DFT results

DFT-PBE run on PtCuAl (space group P3m1, no. 156) (remark: doubtful: it includes the strain energy of another functional's geometry) finished: formation energy per atom = -0.33 eV per atom
DFT-PBEsol run on CrFeCu4Ge2 (space group R-3m, no. 166) finished: formation energy per atom = 0.20 eV per atom
DFT (LDA) run on Ca2PdHgO4 (space group P4/mmm, no. 123) finished: formation energy per atom = -1.84 eV per atom
DFT-r2SCAN run on BSb (space group P6_3mc, no. 186) (remark: doubtful: it includes the strain energy of another functional's geometry) finished: formation energy per atom = 0.30 eV per atom